DFT results

As1 Br1 Cd2, isolated sheet
functional: r²SCAN
remark: doubtful
electron affinity: 4.40 eV

SnGe5Te3Se3, sheet
functional: r²SCAN
remark: doubtful
electron affinity: 3.43 eV

Ga1 N1, isolated sheet
functional: r²SCAN
electron affinity: 2.83 eV

ordered W$_{0.5}$Mo$_{0.5}$Se$_{2}$, isolated sheet
functional: LDA+SOC
electron affinity: 4.10 eV

Ag1 I2 In1, isolated sheet
functional: PBE+D3(BJ)
electron affinity: 3.46 eV

ordered PbSnI$_{3.5}$Br$_{0.5}$, isolated sheet, biaxially strained in plane by +4%
functional: PBE
remark: doubtful
electron affinity: 4.32 eV

B1 N1, isolated sheet, biaxially strained in plane by +2.4%
functional: PW91
electron affinity: 1.46 eV

Cl2 Pb1, isolated sheet
functional: PBE
electron affinity: 4.27 eV

Bi3AsSe3Te3, sheet
functional: LDA
remark: doubtful
electron affinity: 5.09 eV

As1 Bi1 F2 N2, isolated sheet
functional: r2SCAN+rVV10
electron affinity: 3.42 eV

ordered Mo$_{0.5}$W$_{0.5}$S$_{2}$, isolated sheet, biaxially strained in plane by +3%
functional: LDA
electron affinity: 4.70 eV

Ga1 Te1, isolated sheet, +4% in-plane uniaxial strain perpendicular to the shortest lattice vector
functional: PBEsol+D3
electron affinity: 3.60 eV

Pt3 S1 Se4 Te1, isolated sheet, uniaxially strained by +0.8% along a shortest lattice vector
functional: HSE06@PBE
remark: doubtful
electron affinity: 4.41 eV

BiInTe3, sheet
functional: HSE06+D4
remark: doubtful
electron affinity: 4.47 eV

GeAsSe, sheet
functional: LDA
electron affinity: 4.04 eV

Pt1 S1 Se1, isolated sheet
functional: PBE+rVV10L
electron affinity: 4.49 eV

TlGaTe2, sheet, -0.75% uniaxial strain in its plane, at right angles to a shortest lattice vector
functional: revPBE
remark: doubtful
electron affinity: 3.87 eV

Mo1 Se2, isolated sheet, biaxially strained in plane by -1%
functional: HSE06@PBE
electron affinity: 3.37 eV

S1 Se1 W1, isolated sheet
functional: PBE0@PBE
remark: doubtful
electron affinity: 3.35 eV

As, isolated sheet
functional: r²SCAN
electron affinity: 3.84 eV

ordered GaTe$_{0.5}$Se$_{0.5}$, isolated sheet
functional: HSE06@PBE
remark: doubtful
electron affinity: 3.53 eV

ordered InSe$_{0.5}$S$_{0.5}$, isolated sheet
functional: LDA
remark: doubtful
electron affinity: 4.72 eV

Bi1 In1 Se1 Te2, isolated sheet
functional: LDA
electron affinity: 5.18 eV

GaTeCl, sheet
functional: PBE+D3(BJ)
electron affinity: 4.35 eV